DFT results

- H2FeO2, two-dimensional crystal, ε_biax = +0.5% in plane: DFT (PBEsol) calculated energy band gap 0.00 eV
- Cd3Zn3SSe5 (space group P3m1, No. 156): MACE-MPA-0+D3(BJ) (machine-learned potential) lowest optical phonon frequency at Γ (imaginary shown as negative) 19.99 cm⁻¹